Simulation summary

Compound & Space group & Method & Result \\
\hline
orthorhombic AgMg₂F₅ & Cmcm & Boltzmann equation in r2SCAN & share of the lattice thermal conductivity that is tunnelling between modes at 300 K by the Boltzmann equation in r2SCAN 17.52 %; ratio of the best direction's lattice thermal conductivity to the worst's at 300 K by the Boltzmann equation in r2SCAN 1.43; lattice thermal conductivity in its worst direction at 300 K by the Boltzmann equation in r2SCAN 3.13 W/(m K); mean width of the phonons, as a share of their frequency, at 300 K by the Boltzmann equation in r2SCAN 3.84 %; mean lattice thermal conductivity in r2SCAN at 300 K 3.66 W/(m K) \\
orthorhombic TiGeO₄ & Cmmm & HSE & lattice thermal conductivity in its best direction at 300 K by the Boltzmann equation in HSE06 26.87 W/(m K) \\